Computed values

CO adsorbed on Co(0001) bearing a monolayer H overlayer in fcc hollows (molecular adsorbate, areal density 1.19 nm⁻²) was studied in rev-vdW-DF2, where its shortest bond from adsorbate C to surface Co equals 1.97 Å.